{"compound": "amorphous SiO2 surface with F at an areal density of 4.1 atoms/nm²", "system": "Mo atom (in C8H24MoN4; bonded to 4 N, and to 2 O of the surface) of reacted Mo(NMe2)4 (inserted into a surface Si-O bond), coverage 0.69 per nm²", "method": "PBEsol ΔSCF on r²SCAN+rVV10 geometries", "remark": "its lab check passed, but had no case like this; one small patch, and a learned potential made the glass; the surface is metastable, as it has a lower form; its calibration, in a metal, may not carry over; other products may be lower; less sure for a transition metal in a compound", "BE(Mo 3d5/2) relative to E_vac of the surface prior to adsorption (single-line experimental calibration) [eV]": 233.85}
{"compound": "Ru(CH3)F4(ads) → RuF4(ads) + CH3(ads) on mixed-terminated (Al/Ru) RuAl(110)", "method": "harmonic transition-state theory on r²SCAN+rVV10//rev-vdW-DF2", "remark": "the same calculation in rev-vdW-DF2 missed its lab check on barriers; the energy of spin polarization is rev-vdW-DF2's; the barrier may be far too high, as the top wasn't joined to the reactant; no saddle, as the path falls straight to the products; the slab's lower magnetic state isn't used", "log10 of the reverse reaction rate per site in s⁻¹ at unit coverages and 300 °C": 5.1}